[r2SCAN meta-GGA] BaGeO3 (P212121), neutral O vacancy, site 4a at 0.24 0.62 0.68, O-rich: formation energy = 3.54 eV
[r2SCAN with HSE06 band edges] orthorhombic CdSbS2Cl (Pnma, No. 62), H_i center: ε(+1/-1) − Ev = 1.76 eV, Ec − ε(+1/-1) = 0.65 eV
[r2SCAN+rVV10 with HSE06 band edges] orthorhombic HgCd2S3 (Cmc2_1, No. 36), Fe_Cd center (remark: further charges may be stable): zero-phonon line for hole capture in charge state 0 = 1.06 eV, lattice relaxation energy for hole capture by the 0 charge state = 0.24 eV, average phonon energy ⟨ħω⟩ for hole trapping at a defect of charge 0 = 30 meV, lower bound on the Huang–Rhys factor S for hole capture in charge state 0 = 7.9, classical barrier height Eb for nonradiative h⁺ capture at q = 0 = 0.70 eV, photoluminescence peak energy for radiative recombination of a valence-band hole with the defect in charge state 0 = 0.82 eV
[r2SCAN with HSE06 band edges] hexagonal SiP2O7 (P6_3/m, No. 176), Va_Si center, under the most favorable growth conditions for the defect: defect formation enthalpy with the Fermi energy at midgap = 5.02 eV
[r2SCAN with HSE06 band edges] orthorhombic PtSnSe (Pca2_1, No. 29), P_Se center: ε(0/-1) − Ev = 0.01 eV, Ec − ε(0/-1) = 0.64 eV
[r2SCAN with HSE06 band edges] BiInO3 (Pna21), O vacancy, site 4a at 0.17 0.16 0.23 (remark: further charges may be stable): zero-phonon line for hole capture in charge state 0 = 2.21 eV, lattice relaxation energy for hole capture by the 0 charge state = 0.93 eV, average phonon energy ⟨ħω⟩ for hole trapping at a defect of charge 0 = 37 meV, lower bound on the Huang–Rhys factor S for hole capture in charge state 0 = 25.4, classical barrier height Eb for nonradiative h⁺ capture at q = 0 = 0.44 eV, photoluminescence peak energy for radiative recombination of a valence-band hole with the defect in charge state 0 = 1.28 eV
[r2SCAN meta-GGA] Bi2(SO4)3 (C2/c), neutral Bi vacancy, Bi-rich: unrelaxed E_form = 9.68 eV, ΔM_tot = 1 Bohr magnetons
[r2SCAN+rVV10] (0001) hexagonal SrCuSb surface (P6_3/mmc, No. 194), a half layer of Sr termination above CuSb: work function = 1.90 eV
[r2SCAN meta-GGA] MgGa2GeN4 (I-42m), (110) surface, ending in MgGeN2 over N, from the bulk band edges: electron affinity χ = 2.93 eV
[r2SCAN meta-GGA] (100) orthorhombic KPO2F2 surface (Pnma, No. 62), a half layer of F termination above PO2, F, K, a half layer of F and K: offset of occupied surface levels above the VB edge = 0.94 eV, mean tensile surface stress (τ11 + τ22)/2 = 0.1 N/m
[r2SCAN+rVV10] Tb16B4Br23 (C2/m), (11-1) surface, ending in Br over Tb, 2 Br (out of 3 Br) and Tb: work function = 3.22 eV
[r2SCAN meta-GGA] (110) tetragonal Ba2ZnO2F2 surface (I4/mmm, No. 139), a half layer of O termination above Ba2ZnF2: mean tensile surface stress (τ11 + τ22)/2 = -0.2 N/m
[r2SCAN meta-GGA] (001) orthorhombic Ti2NbP surface (Cmcm, No. 63), a half layer of Ti termination above NbP: work function = 3.21 eV
[r2SCAN+rVV10] monoclinic YI2Cl (C2/m, No. 12): energy of exfoliation = 8.7 meV/Å^2, exfoliation energy = 51 meV/atom, E_exf (lower-energy stacking) = 9.3 meV/Å^2
[r2SCAN meta-GGA] tetragonal SrZnPF (P4/nmm, No. 129), Va_F^0 center, F-rich: formation energy = 6.51 eV
[HSE06 hybrid DFT] rock-salt BaO (Fm-3m), N on O's site: ε(0/-1) − Ev = 2.17 eV, Ec − ε(0/-1) = 1.15 eV